With DFT-LDA, we obtain for HfIrPtNi (space group Pmmm) a formation energy of -0.85 eV per atom.

With PET-OMat-S (machine-learned potential), we obtain for Pd5Mg (space group Cmmm) a formation energy of -0.34 eV per atom.